First-principles data

When Cu6MnTa in P4/mmm, #123 is calculated with DFT (r2SCAN), the magnetic moment is 0.5 μB/atom. When CSc2 in P-3m1 is calculated with DFT-PBEsol, the electronic density of states near the Fermi level (within about 0.2 eV) is 0.909 states/eV per atom and the average Fermi velocity is 2.156 10⁵ m/s. We ran hybrid DFT (HSE06) on PdIr2CoY2 in C2/m, #12 (remark: not the ground state) and found that its V/N is 18 Å3/atom. When 1T-Sc2CCl2 in P-3m1, #164 is calculated with RPA@r2SCAN (remark: doubtful: it includes the strain energy of another functional's geometry), the formation enthalpy is -1.8 eV atom⁻¹. When PdPt9Mg2 in P4/mmm, #123 is calculated with DFT-PBEsol, the C33 is 315.5 GPa, the C44 is 113.2 GPa, the ν_VRH is 0.328, the speed of sound (longitudinal, polycrystalline) is 4.443 km/s, the transverse sound velocity vt of the polycrystalline aggregate is 2.247 km/s and the Debye characteristic temperature from elastic data is 304.7 K. We ran hybrid DFT (HSE06) on VLuPO in Pmma, #51 (+2% (100) biaxial strain) and found that its lattice parameter along the a axis is 5.575 Å, its unit-cell parameter b is 4.193 Å, its unit-cell edge length c is 6.057 Å, its theoretical density is 6.401 g cm⁻³, its mean nearest-neighbour distance is 2.267 Å and its minimum first-shell distance around Lu is 2.138 Å. We ran PBEsol+D3 on Ga2MgSSe3 in P1, #1 (ε_[001] = -1%, uniaxial) and found that its theoretical band gap is 2.1 eV. We ran DFT-PBEsol on BiBa2H in P4/nmm, #129 and found that its B0 is 31 GPa. We ran DFT-PBEsol on Sn2In3AlMn6Zr in P-6m2, #187 (ferromagnetic) and found that its V/N is 16 Å3/atom. When Al4AuNi in P3m1, #156 is calculated with EAM (force field) (remark: doubtful: it relaxed to a cell whose proportions differ from the given one's by over 8%), the lowest ω_opt(Γ) (< 0 if imaginary) is 37.66 1/cm. When CdPb4Te5 in I4/mmm, #139 (+1% (001) biaxial strain) is calculated with hybrid DFT (HSE06), the relative change in the (001) interplanar spacing is -0.185 %. When Ta4TiVFe2 in P4/mmm is calculated with PBEsol+DMFT, the largest persistent d-electron local moment in the paramagnet is 0.362 μ_B, the largest instantaneous d-shell magnetic moment is 1.827 μ_B and the quasiparticle mass enhancement factor m*/mb is 1.365. We ran DFT-PBEsol on Pd3Ir in P63/mmc and found that its electronic density of states near the Fermi level (within about 0.2 eV) is 1.800 states/eV per atom. When MoV2O6 in P-31m, #162 is calculated with DFT-PBEsol, the electronic density of states near the Fermi level (within about 0.2 eV) is 0.466 states/eV per atom, the spin polarisation of the electronic states near the Fermi level is 36.81 % and the largest local spin magnetic moment μ_spin is 1.287 μ_B. We ran PET-OMat-S (machine-learned potential) on an ultrathin sheet of ordered W0.5Mo0.5S1.5Se0.5 and found that its lowest ω_opt(Γ) (< 0 if imaginary) is 122.7 1/cm. When CrMn2S6 in C2/m, #12 is calculated with PBEsol+DMFT, the largest persistent d-electron local moment in the paramagnet is 2.841 μ_B and the largest instantaneous d-shell magnetic moment is 3.130 μ_B. When Pd6MnAl in P4/mmm, #123 is calculated with hybrid DFT (HSE06) (remark: doubtful), the V/N is 15 Å3/atom. We ran DFT (r2SCAN) on GaZnMg in I4mm, #107 and found that its theoretical band gap is 0.0 eV. When Ga2Co4VMg in P4/mmm, #123 is calculated with DFT (r2SCAN), the V/N is 12 Å3/atom. When Zr3SnPb2O9 in P4/mmm, #123 is calculated with DFT-PBEsol, the theoretical band gap is 2.1 eV. When Ni2Pd3La in P6/mmm, #191 is calculated with N12, the C33 is 224.9 GPa, the C44 is 62.47 GPa, the ν_VRH is 0.326, the speed of sound (longitudinal, polycrystalline) is 4.655 km/s, the transverse sound velocity vt of the polycrystalline aggregate is 2.367 km/s and the Debye characteristic temperature from elastic data is 310.2 K. When CaIn2S4 (calcium indium sulfide) in R3m, #160 is calculated with rev-vdW-DF2, the formation enthalpy is -1.0 eV atom⁻¹. When Ir2TiSc in P4/mmm, #123 is calculated with PET-OMat-S (machine-learned potential), the lowest ω_opt(Γ) (< 0 if imaginary) is 76.60 1/cm. We ran vdW-DF on N3Cl (chlorine azide) in Cmc2_1, #36 (at 1 gigapascals) and found that its average electron effective mass is 1.64 m0.